DFT results

GGA-PBEsol predicts that the (100) surface of YSc2InN4 in I-4m2 (11.6 Å film) has a calculated E_gap of 0.98 eV.

revPBE gives the (100) surface of GaAlS3 in C2/m (15.1 Å film) a calculated E_gap of 1.12 eV.

GGA-PBE gives FePtNi in P1 a calculated E_gap of 0.00 eV.

revPBE predicts that Sr4Al3GaSi4H4 in P3m1 has a calculated E_gap of 0.49 eV.